Calculated properties

DFT (PBEsol) gives perovskite GdScO3 ((001) film at 0% biaxial strain, space group Pnma, pseudocubic axes a ≤ b, single domain at 0 K and fixed strain) (remark: not checked against measurements; functionals give different space groups) a relative permittivity normal to the film between −1 and +1 MV/cm of 24.4, an electric-field-induced polarisation normal to the film plane at 1 MV/cm of 2.07 μC/cm2 and a dielectric energy storage density under a field of 1 MV/cm perpendicular to the film of 1.03 J/cm³. DFT (PBEsol) predicts that perovskite BaTiO3 (stress-free, space group R3m, pseudocubic axes a ≤ b ≤ c, single domain at 0 K and fixed strain) (remark: the same calculation in r2SCAN+rVV10 missed its lab check; the cell is polar, so this may be a frozen ferroelectric's response) has a dielectric constant along b between fields of ±1 MV/cm of 66.4, an induced polarization along b at 1 MV/cm (stiffer sense) of 4.20 μC/cm2, a stored energy density ∫E dP from 0 to 1 MV/cm along b, on the stiffer side of the P–E curve of 2.00 J/cm³, a b-axis polarisation at 1 MV/cm relative to zero field (softer sense) of 7.39 μC/cm2 and an energy stored per unit volume in a 1 MV/cm field along the softer of the ±b directions of 4.32 J/cm³. r2SCAN+rVV10 with PBEsol's Born charges and ε∞ gives Sn-doped CaTiO3 perovskite (3 Sn replacing Ti per 8 f.u.) (single stress-free SQS, space group P1, pseudocubic axes a ≤ b ≤ c, single-domain response at 0 K and constant strain) (remark: this method missed its lab check; seems to include a switch that may be irreversible; the cell is polar, so this may be a frozen ferroelectric's response; r2SCAN+rVV10 overestimates undoped CaTiO3's permittivity) a dielectric constant along b between fields of ±1 MV/cm of 127, an induced polarization along b at 1 MV/cm (stiffer sense) of 7.57 μC/cm2, a stored energy density ∫E dP from 0 to 1 MV/cm along b, on the stiffer side of the P–E curve of 2.88 J/cm³, a b-axis polarisation at 1 MV/cm relative to zero field (softer sense) of 14.69 μC/cm2 and an energy stored per unit volume in a 1 MV/cm field along the softer of the ±b directions of 4.20 J/cm³. r2SCAN+rVV10 with PBEsol's Born charges and ε∞ gives TiO2 in the rutile structure ((001) film at +0.5% biaxial strain, space group I212121, the ideal rutile cell's axes a ≤ b, single domain at 0 K and fixed strain) (remark: this method missed its lab check; its symmetry isn't settled; undoped rutile TiO2 comes out much too soft) a relative permittivity normal to the film between −1 and +1 MV/cm of 335, an electric-field-induced polarisation normal to the film plane at 1 MV/cm of 29.57 μC/cm2 and a dielectric energy storage density under a field of 1 MV/cm perpendicular to the film of 11.95 J/cm³. DFT-LDA gives a rutile cell of 16 TiO2 formula units with 2 Ti replaced with Al and 1 O atom removed (lowest arrangement found, (110) film at -1% biaxial strain, space group Fmm2, the ideal rutile cell's axes a ≤ b, single domain at 0 K and fixed strain) (remark: the same calculation in r2SCAN+rVV10 missed its lab check; the rutile cell can't hold a distortion that may lower it; functionals disagree on how polar it is; for one orientation of the dopants; the cell is polar, so this may be a frozen ferroelectric's response; undoped rutile TiO2 comes out much too soft) a relative permittivity normal to the film between −1 and +1 MV/cm of 116, an electric-field-induced polarisation at 1 MV/cm along the stiffer of the two film-normal directions of 7.22 μC/cm2 and a stored energy density at an out-of-plane field of 1 MV/cm in the stiffer direction of 3.12 J/cm³. r2SCAN+rVV10 with PBEsol's Born charges and ε∞ predicts that (V + N)-doped rutile TiO2 (8-f.u. cell, 2 Ti replaced with V, 2 O replaced with N) (lowest in energy of the configurations sampled, zero-stress P1 structure, undistorted rutile axes a ≤ b, monodomain at 0 K with strain held fixed) (remark: this method missed its lab check; the cell is polar, so this may be a frozen ferroelectric's response; undoped rutile TiO2 comes out much too soft) has a large-signal permittivity along c over ±1 MV/cm of 113, a change in c-axis polarization on applying 1 MV/cm along c with the stiffer polarity of 7.91 μC/cm2, a capacitive energy density on charging to 1 MV/cm along +c or −c, whichever is dielectrically stiffer of 3.76 J/cm³, a field-induced polarization at 1 MV/cm along c (softer field polarity) of 11.87 μC/cm2 and a capacitive energy density at a c-axis field of 1 MV/cm (dielectrically softer polarity) of 6.41 J/cm³. DFT (PBEsol) gives anatase TiO2 co-doped with 1 Sc and 1 Ta on Ti sites per 16 formula units (lowest arrangement found, stress-free, space group Pmm2, the ideal anatase cell's axes a ≤ b, single domain at 0 K and fixed strain) (remark: the same calculation in r2SCAN+rVV10 missed its lab check) an effective dielectric constant along the a axis over a ±1 MV/cm field range of 72.7, an electric-field-induced polarisation in the a direction at 1 MV/cm of 6.35 μC/cm2 and an energy-storage density W at E = 1 MV/cm (E ∥ a) of 2.97 J/cm³. r2SCAN+rVV10 with PBEsol's Born charges and ε∞ gives Hf-doped SrTiO3 perovskite (1 Hf replacing Ti per 4 f.u.) (stress-free, space group P1, pseudocubic axes a ≤ b ≤ c, single domain at 0 K and fixed strain) (remark: this method missed its lab check; seems to include a switch that may be irreversible; the cell is polar, so this may be a frozen ferroelectric's response; its symmetry isn't settled; omits the quantum motion that keeps real SrTiO3 non-polar) a dielectric constant along b between fields of ±1 MV/cm of 152, an induced polarization along b at 1 MV/cm (stiffer sense) of 8.79 μC/cm2, a stored energy density ∫E dP from 0 to 1 MV/cm along b, on the stiffer side of the P–E curve of 3.44 J/cm³, a b-axis polarisation at 1 MV/cm relative to zero field (softer sense) of 17.86 μC/cm2 and an energy stored per unit volume in a 1 MV/cm field along the softer of the ±b directions of 3.75 J/cm³. DFT-LDA predicts that CaHfO3 perovskite ((001)-oriented film under -2% biaxial strain, space group P21/m, pseudocubic axes with a ≤ b, single domain, 0 K, constant strain) (remark: not checked against measurements) has a relative permittivity normal to the film between −1 and +1 MV/cm of 28.3, an electric-field-induced polarisation normal to the film plane at 1 MV/cm of 2.41 μC/cm2 and a dielectric energy storage density under a field of 1 MV/cm perpendicular to the film of 1.21 J/cm³. r2SCAN+rVV10 with PBEsol's Born charges and ε∞ predicts that SrZrO3 perovskite (film orientation (001), biaxial strain +2%, space group Pnma (No. 62), pseudocubic frame with a ≤ b, single domain, temperature 0 K, constant strain) (remark: not checked against measurements) has a relative permittivity normal to the film between −1 and +1 MV/cm of 32.0, an electric-field-induced polarisation normal to the film plane at 1 MV/cm of 2.74 μC/cm2 and a dielectric energy storage density under a field of 1 MV/cm perpendicular to the film of 1.38 J/cm³. DFT (PBEsol) gives rutile TiO2 with 4 In for Ti and 4 Ta for Ti in 8 formula units (lowest arrangement found, stress-free, space group P-421m, the ideal rutile cell's axes a ≤ b, single domain at 0 K and fixed strain) (remark: the same calculation in r2SCAN+rVV10 missed its lab check; undoped rutile TiO2 comes out much too soft) a dielectric constant along b between fields of ±1 MV/cm of 33.5, a b-axis polarization induced by an electric field of 1 MV/cm of 2.88 μC/cm2 and a charged energy density for a b-axis field of 1 MV/cm of 1.44 J/cm³. DFT (PBEsol) gives anatase TiO2 co-doped with 1 Sc and 1 V on Ti sites per 8 formula units (space group P-42m, lowest-energy configuration sampled, fully relaxed at zero pressure, a ≤ b in the parent anatase frame, single domain, strain held fixed, 0 K) (remark: the same calculation in r2SCAN+rVV10 missed its lab check) a dielectric constant along b between fields of ±1 MV/cm of 61.2, a b-axis polarization induced by an electric field of 1 MV/cm of 5.33 μC/cm2 and a charged energy density for a b-axis field of 1 MV/cm of 2.64 J/cm³. DFT-LDA gives rutile TiO2 with 2 Al for Ti and 2 Ta for Ti in 8 formula units (lowest arrangement found, stress-free, space group Imma, the ideal rutile cell's axes a ≤ b, single domain at 0 K and fixed strain) (remark: the same calculation in r2SCAN+rVV10 missed its lab check; undoped rutile TiO2 comes out much too soft) a large-signal permittivity along c over ±1 MV/cm of 88.9, a change in c-axis polarization from 0 to 1 MV/cm of 7.78 μC/cm2 and a stored energy density at 1 MV/cm along the c axis of 3.79 J/cm³. DFT (PBEsol) predicts that a TiO2/SnO2 superlattice (rutile phase, (110) stacking) (2/1 cation-layer stacking, stress-free P2/m structure, ideal rutile axes, a ≤ b, monodomain, clamped-cell response at 0 K) (remark: the same calculation in r2SCAN+rVV10 missed its lab check; the rutile cell can't hold a distortion that may lower it; undoped rutile TiO2 comes out much too soft) has a cross-plane relative permittivity εr between applied fields of ±1 MV/cm of 36.2, a polarization change ΔP⊥ under 1 MV/cm applied normal to the layers of 3.12 μC/cm2 and a volumetric energy density on charging to 1 MV cm⁻¹ perpendicular to the layer planes of 1.56 J/cm³. DFT (PBEsol) predicts that anatase TiO2 with 1 Si for Ti in 8 formula units ((001) film at 0% biaxial strain, space group P-42m, the ideal anatase cell's axes a ≤ b, single domain at 0 K and fixed strain) (remark: the same calculation in r2SCAN+rVV10 missed its lab check) has a relative permittivity normal to the film between −1 and +1 MV/cm of 25.2, an electric-field-induced polarisation normal to the film plane at 1 MV/cm of 2.14 μC/cm2 and a dielectric energy storage density under a field of 1 MV/cm perpendicular to the film of 1.06 J/cm³. DFT (PBEsol) gives anatase TiO2 co-doped with 2 Sc and 2 Ta on Ti sites per 8 formula units (space group P-1, lowest-energy configuration sampled, fully relaxed at zero pressure, a ≤ b in the parent anatase frame, single domain, strain held fixed, 0 K) (remark: the same calculation in r2SCAN+rVV10 missed its lab check) an effective dielectric constant along the a axis over a ±1 MV/cm field range of 53.3, an electric-field-induced polarisation in the a direction at 1 MV/cm of 4.63 μC/cm2 and an energy-storage density W at E = 1 MV/cm (E ∥ a) of 2.28 J/cm³.